First-principles data

At the MS1 level, InSc2Se in R3m, No. 160 shows a cell volume per atom of 23 Å^3/atom. At the PET-MAD-S 1.6+D3(BJ) (machine-learned potential) level, ordered RbNaAuSb0.5P0.5 in Pm, No. 6 shows a cell volume per atom of 28 Å^3/atom. According to HSE06, CoNb5W4 in P4/mmm, No. 123 ((100) plane strained biaxially by +1.5%) (remark: not the ground state; doubtful) has a cell volume per atom of 16 Å^3/atom. At the GGA-PBEsol level, Cd3CeLaPb3 in P-4m2, No. 115 shows a cell volume per atom of 26 Å^3/atom.